Ga2Si2O7 (space group P-1) / r2SCAN meta-GGA / total magnetic moment per atom 0.00 μ_B/atom